orthorhombic InGa3P3As [Amm2], uniaxially strained by +1% along [001], zero transverse strain; r²SCAN; lowest optical phonon at the zone centre (negative if imaginary) 62.05 cm⁻¹
tetragonal Mg4RhCd [P4/mmm]; PET-OMAD-S (machine-learned potential) (remark: doubtful: it relaxed to a cell whose proportions differ from the given one's by over 8%; without LO-TO splitting); top optical phonon 346 cm-1
CdI2-type hafnium(IV) sulfide, (0001) plane strained biaxially by +0.75%; PET-MAD-S 1.6+D3(BJ) (machine-learned potential); energy relative to the unstrained cell 1.247 meV/atom; mean in-plane stress, positive in tension 1.173 GPa
trigonal K2ThBr6 [P-31m], uniaxially strained by +2% along [11-20]; LDA; theoretical smallest direct gap 3.985 eV